Formula; Symmetry; Method; Result
PrCuIn; P-62m; r2SCAN; "plasma frequency along the a axis 2.3 eV; c-axis plasma frequency 3.7 eV"
NSn3Zr5; P6_3/mcm; PBEsol+SOC; "plasma frequency along the a axis 2.2 eV; c-axis plasma frequency 3.0 eV"
rock salt scandium phosphide; Fm-3m; r2SCAN; "plasma frequency ω_p 2.7 eV; Fermi-surface rms of the electron group velocity 0.72 ×10⁶ m/s; total density of states at E_F (spin up + spin down) 0.10 per eV per atom; total e–ph coupling constant 0.11; transport EPC parameter 0.11; λ_tr-weighted median phonon energy 37 meV"
V2P; Pnma; r2SCAN; "plasma frequency ω_p 3.7 eV; Fermi-surface rms of the electron group velocity 0.32 ×10⁶ m/s; Allen–Dynes logarithmically averaged phonon energy 25 meV; λ-weighted rms phonon frequency √⟨ω²⟩ 28 meV; electron-phonon coupling constant λ times mean square phonon energy 450 meV²; phonon energy ħω where cumulative λ(ω) reaches λ/2 24 meV"